Calculated properties

* initially bare amorphous InGaZnO4, then modified (O replaced by 2 F: 7.7 per nm²), recoil ejection of ZnF from the surface, kick along the outward normal to the group ZnF as a whole with ligands that it shared with its neighbours, which has 1 Zn-O, 3 Zn-F and 1 F-Ga bonds to the surface and whose Zn lies 1.01 Å below the highest atom, 1.16 nm² cell at 0 K: r2SCAN molecular dynamics (remark: not checked against measurements; a learned potential made the glass) estimated outward kinetic energy of the ejected ZnF2 after a recoil of 7.729 eV 0.78 eV, estimated outward kinetic energy of the ejected ZnF2 after a recoil of 12.72 eV 5.22 eV